At the DFT-PBEsol level, monoclinic MoCoNi<sub>3</sub> intermetallic (#8) shows an average distance between Ni and its 14 nearest neighbours of 2.654 angstrom. At the DFT-r2SCAN level, orthorhombic Nb<sub>2</sub>NiRu intermetallic (#47) (superlattice period 3 + 3) shows an average distance between Ni and its 14 nearest neighbours of 2.855 angstrom.